Computed values

Q: What does PBEsol give for rhombohedral Ti₅C₂N₃ (space group R-3m, No. 166)?
A: The heat of formation is -1.57 eV atom⁻¹.

Q: What does PBE give for monoclinic CdHgW₂O₈ (cadmium mercury tungsten oxide) (space group P2, No. 3) (remark: doubtful: it includes the strain energy of another functional's geometry)?
A: The heat of formation is -1.68 eV atom⁻¹.

Q: What does LDA give for orthorhombic VNb₂WC₄ (vanadium niobium tungsten carbide) (space group Pmm2, No. 25) (remark: doubtful: it includes the strain energy of another functional's geometry)?
A: The heat of formation is -0.17 eV atom⁻¹.

Measurements on WO3 (P21/c) find a formation enthalpy of -842.91 kJ/mol (single crystal, 298.15 K, bomb calorimetry).
Task: estimate the PW91 result for WO3 (space group P4/nmm) (remark: doubtful: it includes the strain energy of another functional's geometry).
Answer: heat of formation -2.22 eV atom⁻¹

Task: estimate the PBEsol result for Ge6Si5C (space group P3m1).
Answer: heat of formation 0.25 eV atom⁻¹

Q: What does PBE give for tetragonal PbCaTi₂O₆ (lead calcium titanium oxide) (space group I-42m, No. 121)?
A: The heat of formation is -2.70 eV atom⁻¹.

Task: estimate the PBE result for Ni4MgGe (space group P-6m2) (remark: doubtful: it includes the strain energy of another functional's geometry).
Answer: heat of formation -0.14 eV atom⁻¹

Task: estimate the PET-OMat-S (machine-learned potential) result for monoclinic Li₅TiP₃ (lithium titanium phosphide) (space group C2/c, No. 15).
Answer: heat of formation -0.79 eV atom⁻¹

Q: What does BLYP give for monoclinic CuCrOS (space group Pm, No. 6) (remark: doubtful: it includes the strain energy of another functional's geometry)?
A: The heat of formation is -0.85 eV atom⁻¹.

Task: estimate the LDA result for Sn3STe2 (space group I4/mmm).
Answer: heat of formation -0.27 eV atom⁻¹

Task: estimate the PBEsol result for tetragonal lead zirconate (space group P4mm, No. 99).
Answer: heat of formation -2.59 eV atom⁻¹

Task: estimate the r2SCAN result for hexagonal WMoS₂Te₂ (space group P-6m2, No. 187) (remark: doubtful: it includes the strain energy of another functional's geometry).
Answer: heat of formation -0.53 eV atom⁻¹

Q: What does PET-OMat-S (machine-learned potential) give for cubic Rb₂AuInBr₆ (rubidium gold indium bromide) (space group Fm-3m, No. 225)?
A: The heat of formation is -1.15 eV atom⁻¹.

Q: What does PBE give for Zr9V4Cr (space group P63/mmc)?
A: The heat of formation is 0.07 eV atom⁻¹.

Q: What does PET-OMat-S (machine-learned potential) give for trigonal HfWC (hafnium tungsten carbide) (space group P3m1, No. 156)?
A: The heat of formation is -0.45 eV atom⁻¹.

Task: estimate the PBE result for tetragonal ordered AlAs₀.₅Sb₀.₅ (space group P-4m2, No. 115).
Answer: heat of formation -0.29 eV atom⁻¹

Task: estimate the LAK result for tetragonal ordered Cd₀.₅Hg₀.₅Se (space group P4/mmm, No. 123) (initial space group P4/mmm) (remark: doubtful: it includes the strain energy of another functional's geometry).
Answer: heat of formation -0.23 eV atom⁻¹

Q: What does PBE+U give for cubic Gd-Mn-Sn compound Gd₁₂Mn₆Sn (space group Im-3, No. 204)?
A: The heat of formation is 0.04 eV atom⁻¹.

Q: What does PBE+U give for triclinic SrNi₂Cr₂O₈ (strontium nickel chromium oxide) (space group P1, No. 1)?
A: The heat of formation is -1.87 eV atom⁻¹.

Q: What does PBEsol give for monoclinic Ni-Cu-Al compound NiCu₃Al₃ (space group Cm, No. 8)?
A: The heat of formation is -0.31 eV atom⁻¹.

Q: What does SevenNet-l3i5+D3(BJ) (machine-learned potential) give for rhombohedral silver tantalate (space group R-3c, No. 167)?
A: The heat of formation is -2.01 eV atom⁻¹.

Task: estimate the PW91 result for cubic Cu-Pd-Ni-In compound CuPdNiIn (space group F-43m, No. 216).
Answer: heat of formation -0.16 eV atom⁻¹

Task: estimate the PW91 result for Si5Sn (space group R32).
Answer: heat of formation 0.48 eV atom⁻¹

Q: What does WC give for tetragonal LaBiGa₂O₆ (lanthanum bismuth gallium oxide) (space group P4/mmm, No. 123) (remark: doubtful: it includes the strain energy of another functional's geometry)?
A: The heat of formation is -2.04 eV atom⁻¹.

Q: What does optB88-vdW give for calcite-type indium borate (remark: doubtful: it includes the strain energy of another functional's geometry)?
A: The heat of formation is -2.29 eV atom⁻¹.

Q: What does AM05 give for tetragonal CaSn₂ZnO₄ (calcium tin zinc oxide) (space group P4mm, No. 99) (remark: doubtful: it includes the strain energy of another functional's geometry)?
A: The heat of formation is -1.62 eV atom⁻¹.

Task: estimate the r2SCAN result for rhombohedral SbRuFe₂O₆ (space group R3, No. 146) (remark: doubtful: it includes the strain energy of another functional's geometry).
Answer: heat of formation -1.26 eV atom⁻¹

Q: What does PBE give for Al3PAs2 (space group P3m1)?
A: The heat of formation is -0.53 eV atom⁻¹.

Q: What does r²SCAN+rVV10 give for monoclinic ordered MnS₀.₅Te₀.₅ (space group Cm, No. 8) (remark: doubtful: it includes the strain energy of another functional's geometry)?
A: The heat of formation is -0.75 eV atom⁻¹.

Task: estimate the PET-MAD-S 1.6 (machine-learned potential) result for ZrWMo4N6 (space group P3m1).
Answer: heat of formation -0.62 eV atom⁻¹

Task: estimate the revPBE result for rhombohedral Mn₃FeSi₄ (manganese iron silicide) (space group R3, No. 146) (remark: doubtful: it includes the strain energy of another functional's geometry).
Answer: heat of formation -0.41 eV atom⁻¹

Q: What does PET-OMat-S (machine-learned potential) give for trigonal ordered K₀.₇₅Na₀.₂₅Ag₂ (space group P3m1, No. 156)?
A: The heat of formation is -0.03 eV atom⁻¹.